We ran ωB97M-V/SMD//B3LYP-D4 on TS2 for Si–N bond cleavage in Si(NH2)3–NHSiF3 (silicon nitride cluster model) by OH⁻ in water (3 further explicit waters, etchant at 1 mol/L, associative path; at this point: Si-N breaks) and found that its Wiberg index of the scissile Si–N bond to the leaving group is 0.18, its IAO charge on the central Si atom is 1.76 e and its IAO partial charge of the leaving nitrogen atom is -1.24 e.
When 0.463 at.% Bi-substituted Ge (Fd-3m, impurity density 2.0×10²⁰ cm⁻³) (periodic array of neutral dopants, at the undoped r2SCAN lattice, no spin-orbit coupling, conduction band edge taken at L) is calculated with LAK on r²SCAN geometries (remark: the same calculation in HSE06 missed its lab check; the sampled k-points may miss some valleys), the shift of the absorption edge to higher energy in the dopant-free host with the same number of extra electrons in jellium is 0.168 eV, the electron optical effective mass (undoped host, same electron concentration, jellium background) is 0.151 m₀ and the bare plasma energy of the jellium-doped host at the same electron density is 1.36 eV.
When H_i-V_Hf in zircon-type hafnium silicate (charge 0, spin 1/2, about C1 symmetry, nucleus: O with 1 Si at 1.61 Å and 2 Hf at 2.13 to 2.27 Å, 2.73 Å from the atom with the most spin) is calculated with HSE06 (remark: this charge is never the stable one), the principal component of A(¹⁷O) with the smallest absolute value is 3.13 MHz, the principal component of A(¹⁷O) with the second-largest magnitude is 3.32 MHz, the ¹⁷O principal hyperfine coupling constant (largest in magnitude) is -11.7 MHz and the core-polarisation term of the isotropic ¹⁷O HFCC is 3.89 MHz.
When an O atom (bonded to 3 In and 1 Zn; 3.07 Å from the defect) (the highest in shift of 3 such) at interstitial H (charge -1; as a hydroxyl; nearest metals Zn at 2.3 Å, Zn at 2.5 Å, In at 2.6 Å, In at 2.6 Å and In at 2.9 Å) in non-crystalline In–Ga–Zn oxide with [In]:[Ga]:[Zn] = 3:1:2 is calculated with r2SCAN (remark: not checked against measurements; a learned potential made the glass; it may ionize in a larger cell; metals trap two of the electrons, and in HSE06 such forms are almost never as stable as charge +1; without the cell's charged background, about 0.2 eV higher per unit of positive charge; with the core hole its sign may differ), the O 1s XPS binding energy shift (initial-state approximation) referenced to the mean of all O sites in the defect-free film is 0.16 eV and the ΔE_B(O 1s, initial state) with respect to the same site in the defect-free cell is 0.09 eV.
When the Al adatom on Al/Au-terminated P21/m AuAl(10-1) (ideal cut, lowest-energy termination, cell with β = 92°) is calculated with PBEsol (remark: the same calculation in r2SCAN missed its lab check on pure metals' adatoms; may depend on the cell's size; this ideal face wouldn't be stable in equilibrium), the energy barrier to migration parallel to [010] is 0.17 eV.
We ran B3LYP-D4/C-PCM on the first intermediate in the aqueous cleavage of the Si-O bond of Si(OH)3-OSiH3 (a cluster model of SiO2) by HF with H3O⁺ (3 further explicit waters, etchant at 1 mol/L, its parts already together, associative path; at this point: adduct) and found that its length of the Si–O bond to the leaving group is 1.759 angstrom, its Si–F bond distance (new bond) is 1.730 angstrom and its angle of the new bond relative to the bond to the leaving group is 177 degrees.
We ran RPBE//rev-vdW-DF2 on the reaction MeCpH* → (MeCp)* + H* on Sc/Si-terminated ScSi(010) (axes c < a < b) (MeCpH: 1-methylcyclopentadiene) (remark: not checked against measurements) and found that its reaction energy relative to isolated adsorbed species, without coadsorbate interactions is -1.17 eV.
We ran PBEsol on the Σ5 (310)[001] symmetric tilt grain boundary in rock-salt HfN (remark: not checked against measurements; a lower structure may exist) and found that its work of separation is 2.45 J m⁻².
We ran r²SCAN-D4//ωB97X-D3(BJ) on the gas-phase dissociation MoO2EtCl → Mo(O)EtCl + O (remark: not checked against measurements; a ground state's spin is unsure) and found that its bond dissociation energy at 0 K is 6.83 eV.
We ran r²SCAN+rVV10//rev-vdW-DF2 on the surface reaction CH3CHC(O)CHCHCHCH_ads → CH3CHC(O)CHCHCHC_ads + H_ads on single-crystal Rh(111) (remark: the same calculation in rev-vdW-DF2 missed its lab check; the slab's lower magnetic state isn't used) and found that its E_TS − E_IS, with the adsorbed reactant as initial state is 0.39 eV.
When orthorhombic HfO2 (space group Pbca, antipolar) (clamped to the polar phase's (011) plane at -2% biaxial strain, in its own lowest orientation) is calculated with HSE06 on r²SCAN+rVV10 geometries (remark: not checked against measurements), the total energy relative to the ferroelectric orthorhombic (Pca2_1) film is -19.4 meV per formula unit.
We ran PBEsol on (Ca, Ti)-codoped w-GaN with Ca on 8.33% and Ti on 8.33% of cation sites (stress-free, one quasi-random Ga40Ca4Ti4N48 cell) (remark: the same calculation in HSE06 missed its lab check) and found that its computed bandgap energy (counting any defect levels) is 1.72 eV.
We ran LAK + Boltzmann transport with a constant mean free path on half-Heusler MgNiSb in F-43m (r2SCAN structure) (remark: the same calculation in r2SCAN missed its lab check) and found that its apparent carrier concentration from the magnitude of the mean Hall coefficient at 295 K is 2.78 ×10²² cm⁻³ and its μ_Hall/ℓ (T = 295 K, MFP ℓ in nm) is 2.13 cm2/V·s.
We ran ωB97M-V/SMD//B3LYP-D4 on the second transition state in the aqueous cleavage of the Hf-O bond of Hf(OH)3-OY(OH)2(H2O) (a cluster model of doped or mixed HfO2) by HF (3 further explicit waters, etchant at 1 mol/L, a path on which the metal first binds the new group; at this point: Hf-O breaks) and found that its Wiberg index of the scissile Hf–O bond to the leaving group is 0.07, its IAO charge on the central Hf atom is 1.81 e and its IAO partial charge of the leaving oxygen atom is -0.94 e.
When the reaction Al-N + NH3 → Al-NH2 + H-N of one molecule with one Al-N bond in a-AlN (at the bond with the lowest transition state found) is calculated with r²SCAN on r²SCAN+rVV10 geometries (remark: barely checked against measurements; a learned potential made the glass; probably about 0.2 eV too low, to judge by coupled cluster on molecules; the search is unsure in glasses with a metal; the molecule may have easier ways to react; the attacked bond doesn't fully break; includes the molecule's move from another atom, where it may react more easily), the E_act with respect to the molecule's most favorable state next to the bond is 0.11 eV.
When the reaction O-[C5H13O2Si]* + MoO2Cl2 → O-MoO2Cl* + [C5H13O2Si]Cl at a full inhibitor layer of trimethoxy(propyl)silane (bound by Si(nPr)(OMe)3 + H* → SiC5H13O2* + CH4O; 1.8 per nm²) on TiN(111), with a full layer of O in the places of the next N, and H on one O in three (1.62 nm² cell) is calculated with optB88-vdW//r²SCAN+rVV10 (remark: not checked against measurements; a surface atom is drawn up, over an unknown barrier; from a constrained structure, not a true saddle; other bonds change too), the transition-state energy referenced to the reactants at infinite separation is 0.19 eV.
We ran r²SCAN ΔSCF on r²SCAN+rVV10 geometries on an O atom (in O2; bonded to O, and to Si of the surface) of reacted O2 (split into O (on N) and O (on Si)) on amorphous Si3N4 with areal densities of 4.3 × 10¹⁴ NH2/cm² and 4.3 × 10¹⁴ NH/cm² (coverage 0.86 per nm²) (remark: not checked against measurements; one small patch, and a learned potential made the glass; the surface is metastable, as it has a lower form; other products may be lower) and found that its O 1s CLS in the initial-state approximation, relative to O bonded to 2 H in an isolated H2O molecule is -0.91 eV.
When rock-salt yttrium monosulfide is calculated with RPBE (remark: not checked against measurements), the EPC constant λ is 0.815, the transport electron-phonon coupling constant λ_tr is 1.18 and the logarithmic average phonon frequency ω_log is 12.8 meV.
When an In atom (bonded to 5 O; to 6 O without the defect; 3.54 Å from the defect) at an O vacancy (charge 0; the missing O was bonded to 4 Zn; nearest metals Zn at 1.5 Å, Zn at 1.8 Å, Zn at 1.9 Å, Zn at 3.2 Å and Zn at 3.3 Å) in non-crystalline In–Ga–Zn oxide with [In]:[Ga]:[Zn] = 1:1:4 is calculated with LAK on r²SCAN geometries (remark: such values missed their lab check, which had only other elements; a learned potential made the glass), the C_Q (e²qQ/h) of ¹¹⁵In is -184 MHz.
We ran r²SCAN+rVV10 on one Al atom on free-standing monolayer 1H-MoSe2 with O in place of one Se of the upper face (remark: not checked against measurements) and found that its crossing barrier from the upper face to the lower face, with the landed adatom as initial state is 2.88 eV and its energy barrier for penetration through the sheet from below, measured from the landing site is 1.97 eV.
We ran rev-vdW-DF2 on an adlayer of acac on Ni-terminated δ-Ni2Si(100) (axes b < a < c) (1.57 nm² cell, acac: acetylacetonate) (remark: lies above a mixture of thinner and denser layers in rev-vdW-DF2) and found that its Φ at 2.5 adsorbates per nm² is 3.84 eV and its adsorbate Bader charge, averaged over the adlayer, at 2.5 adsorbates/nm² is -0.99 e.
When the reaction BuPO3H2 → O2P(OH)Bu* + H* (by O-H scission; BuPO3H2 = butylphosphonic acid) on hydroxylated m-ZrO2(-111) surface (4.5 bridging OH/nm²) (1.33 nm² cell) is calculated with ωB97M-V//r²SCAN+rVV10 (remark: not checked against measurements; the product is barely a minimum), the reaction energy from the separated reactants to the adsorbed products is -2.46 eV.
When the surface reaction CH2CH2OH_ads → CH2CHOH_ads + H_ads on single-crystal Pt(111) is calculated with harmonic transition-state theory on r²SCAN+rVV10//rev-vdW-DF2 (remark: the same calculation in rev-vdW-DF2 missed its lab check on barriers), the base-10 logarithm of the forward reaction rate constant in s⁻¹ at 200 °C is 9.6, the base-10 logarithm of the forward reaction rate constant in s⁻¹ at 300 °C is 10.3, the base-10 logarithm of the forward reaction rate constant in s⁻¹ at 400 °C is 10.8 and the log10 of the site-normalized backward rate constant in s⁻¹ at unit coverages, 300 °C is 4.9.
When a free-standing (001) film of 12 cation layers cut from polar orthorhombic (Pca21) Hf0.5Zr0.5O2 (polar axis c, Hf and Zr in alternate planes, with 1 × (F⁻ added on the positive face and O replaced by F on the negative face) per 26 Å² cell) is calculated with r²SCAN+rVV10 (remark: not checked against measurements), the longitudinal surface stress along the 5.04 Å edge of the surface cell (negative if compressive) is 2.15 N/m, the tension-positive surface stress at right angles to the cell's 5.04 Å side is -0.20 N/m and the magnitude of the shear component of the surface stress along the 5.04 Å axis is 2.16 N/m.
When Al at the coincidence interface of Mo(001) with TiN(001) (substituting on the most compressed Mo site, one solute atom per 0.79 nm², matched at 8:9 surface cells, rotated by 45°, TiN strained by -0.7% and -0.7%) is calculated with r2SCAN (remark: not checked against measurements; an idealized interface, with no sites tried inside the TiN), the E_seg vs. substitutional solute in bulk Mo (E_seg < 0: segregation favored) is 0.14 eV.
We ran r2SCAN on Ge on As's site at the intrinsic stacking fault on (111) in cubic aluminum arsenide in F-43m, no. 216 (charge -1) and found that its net atomic charge of Ge from Bader analysis, site nearest the fault plane is -2.38 e, its d_min(Ge–X) at the site nearest the fault plane, X = any neighboring atom is 2.415 angstrom, its QTAIM charge of Ge at a site remote from the fault is -2.38 e and its nearest-neighbor distance of Ge far from the fault is 2.413 angstrom.
We ran r²SCAN+rVV10 on polar orthorhombic (Pca21) Hf0.5Zr0.5O2 ((101) film at -1% biaxial strain, one quasi-random Hf16Zr16O64 cell) and found that its average volume per cation is 33.11 Å^3, its average polar anion displacement relative to the fluorite structure is 0.296 angstrom and its average in-plane stress (positive = tensile, negative = compressive) is -4.1 GPa.
We ran PBEsol on a 2-atom Ir cluster on bare Si0.5Ge0.5(100), with buckled dimers (p(2×2)) (lowest form found, including any reaction with the surface) (remark: the same calculation in r2SCAN+rVV10 missed its lab check; may include a change of the surface itself; an atom lies within the surface; it reacts with the surface, and a lower structure may well be missing) and found that its formation energy per atom relative to the bulk metal is 0.63 eV and its cluster binding energy per atom with respect to atoms in vacuum (> 0 if bound) is 7.74 eV.
We ran RPBE//rev-vdW-DF2 on the reaction IrCl(CO)3* + AlH3* → Ir(CO)3* + AlH3Cl* on Al/Ir-terminated IrAl(110) (remark: a bond is so stretched that an adsorbate may be little more than its pieces; the path may rise further; the barrier may be far too high, as the path may not begin at the reactant's lowest pose; only an estimate, as no saddle converged) and found that its E_act vs. separately adsorbed reactants is 0.95 eV.
We ran r²SCAN + Landauer transport on O at the (20-21)[1-210] symmetric tilt grain boundary in hcp Ru (interstitial, 4.18 solute atoms per nm²) (remark: this method missed its lab check on pure metals' clean boundaries; may not be converged) and found that its solute contribution to the specific grain boundary resistance is 0.143 fΩ m², its area-normalized resistance is 0.609 fΩ m², its average electron reflection coefficient is 47.7 % and its area-normalised Landauer conductance, G/A is 0.7841 ×10¹⁵ S/m².
When the gas-phase dissociative ionization e⁻ + AuO → Au + O⁺ + 2 e⁻ is calculated with r²SCAN-D4//ωB97X-D3(BJ) (remark: not checked against measurements; includes a large, rough spin-orbit shift), the reaction threshold energy from thermochemistry at 0 K is 16.35 eV.
When the gas-phase reaction AlMe2I → AlMeI + Me is calculated with PBE0-D3(BJ) (remark: not checked against measurements), the bond dissociation enthalpy (BDE) at 298 K is 326.2 kJ/mol and the entropy of reaction at 298 K and 1 bar is 149 J/(mol K).